Calculated properties

[PBE+U] Ti₃SrBa₂O₉ [P3m1], substitutional Bi impurity at the Ti site (Bi_{Ti}) (site 3 of 3), 1 in every 6 substituted: total spin magnetic moment of the cell = 0.986 μ_B, maximum local spin moment = 0.161 μ_B
[HSE06@PBE] KF(110) surface [Fm3̄m], 5.6 Å thin film: E_vac − E_CBM = 0.88 eV
[PET-OMat-S (machine-learned potential)] CuSe2 [Pnnm], (100) surface, 12.4 Å film: surface energy per unit area = 0.39 J m⁻²
[PET-OMAD-S (machine-learned potential)] SnSiGeC [R3m] (remark: doubtful: the cell and its end members may not have kept one structure): energy relative to the composition-weighted average of SnSiGe₂ and SnSiC₂ in their R3m forms = 105.5 meV per atom
[PBEsol] WTa₂N₃ [R32]: E_form = -1.02 eV/atom
[PET-OMat-S (machine-learned potential)] NbTaN₂(100) surface [Amm2], 7.4 Å thin film: surface energy per unit area = 2.69 J m⁻²
[optB88-vdW] Cd₃SSe₂ [P3̄m1] (remark: doubtful): density of states within about 0.2 eV of the Fermi energy = 0.131 states/eV per atom
[PBEsol+D3] KO₃Br, (112̄0) thin film, thickness ≈ 12 Å: E_vac − E_CBM = 2.43 eV
[PBE+rVV10L] Hf2ZrS6 [C2/m], sheet, 2 layers: E_vac − E_VBM = 6.35 eV
[PBE] WVGe₂Si₂ [Cmmm]: unit-cell edge length a = 4.606 Å, lattice constant b = 8.036 Å, lattice constant c = 4.618 Å, crystal density = 8.477 g/cm³, mean nearest-neighbour (NN) spacing = 2.617 Å, separation of the closest pair of atoms = 2.560 Å
[PBE+D3(BJ)] CdGeCl₆ [R3]: elastic modulus C33 = 19.08 GPa, elastic modulus C44 = 4.28 GPa, νH = 0.294
[revPBE+D3(BJ)] Hg₂TeSe [P4̄m2]: computed energy band gap = 0.00 eV
[RPBE] B2 AlPd(110) surface [Pm3̄m], 4.4 Å thin film: density of states within about 0.2 eV of the Fermi energy = 0.496 states/eV per atom
[PBE] TiMg₂GeO₆ [R3], substitutional N impurity at the O site (N_{O}) (site 2 of 2), 1 in every 24 substituted: total spin magnetic moment of the cell = 1 μ_B, maximum local spin moment = 0.554 μ_B
[SCAN] ZnNaH₃ [Pm3̄m]: computed energy band gap = 0.00 eV
[PBE] AlSc₅N₆(100) surface [C2/m], 20.1 Å thin film: E_vac − E_VBM = 3.35 eV
[vdW-DF-cx] AlN, substitutional Ge impurity at the Al site (Ge_{Al}), 1 in every 24 substituted: total spin magnetic moment of the cell = 0.926 μ_B, maximum local spin moment = 0.223 μ_B
[r2SCAN+D3(BJ)] ZnHgSSe [R3m], substitutional Au impurity at the Hg site (Au_{Hg}), +3% biaxial strain in the (0001) plane (indexed on the ordered cell), 25% Au doping: computed E_LUMO − E_HOMO = 0.000 eV
[PBEsol] AlGa [R3̄m], substitutional Pb impurity at the Ga site (Pb_{Ga}), 1 in every 25 substituted: density of states within about 0.4 eV of the Fermi energy = 0.389 states/eV per atom
[r²SCAN] B2 RuTi [Pm-3m], (110) surface, 12.9 Å film: E_vac − EF = 4.49 eV
[PBE] wurtzite SiC(101̄0) surface, d_slab = 10.7 Å, hydrogen termination: E_vac − E_CBM = 2.19 eV
[WC] ilmenite-type MgGeO₃, substitutional Ga impurity at the Mg site (Ga_{Mg}), 1 in every 8 substituted (remark: doubtful: it includes the strain energy of another functional's geometry): ΔE_sub = 4.03 eV
[PBE] PbGeTi2O6 [I4mm]: volume per atom = 14.0 A^3/atom
[PBE] Al₂CO(010) surface [Ima2], 7.8 Å thin film: E_vac − E_CBM = 3.61 eV